Simulation summary

orthorhombic Ra₂LaCu₂CoO₇ (Pmmm); r²SCAN+U; d_NN(Co–O) 1.79 Å; d_NN(Cu–O) 1.98 Å; d_NN(La–O) 2.52 Å; d_NN(Ra–O) 2.83 Å
triclinic C₁₂H₁₇NO₂S₄ (P1̄); r²SCAN+rVV10; d_NN(C–H) 1.08 Å; C–C nearest-neighbor distance 1.38 Å; d_NN(O–S) 1.45 Å; d_NN(N–S) 1.62 Å; d_NN(C–S) 1.77 Å
tetragonal AuSn₅As₄ (I4/mmm); DFT-r2SCAN; d_NN(Sn–As) 2.84 Å; d_NN(Au–Sn) 2.87 Å
tetragonal La₂NiPt₃Al₄ (P4̄m2); DFT-r2SCAN; d_NN(Ni–Al) 2.48 Å; d_NN(Pt–Al) 2.48 Å; d_NN(La–Ni) 3.29 Å
orthorhombic FrNb₃O₈ (Cmcm); DFT-r2SCAN; d_NN(Nb–O) 1.74 Å; d_NN(Fr–O) 3.11 Å
tetragonal ThZn₄ (I4/mmm); DFT-r2SCAN; Zn–Zn nearest-neighbor distance 2.42 Å; d_NN(Th–Zn) 3.24 Å
hexagonal Hf₃Zr₃CoGa₂ (P6̄2m); DFT-r2SCAN; d_NN(Hf–Co) 2.54 Å; d_NN(Zr–Ga) 2.90 Å
triclinic Fe₄Ni₅Pt₃ (P1̄); DFT-r2SCAN; d_NN(Fe–Ni) 2.48 Å; d_NN(Fe–Pt) 2.53 Å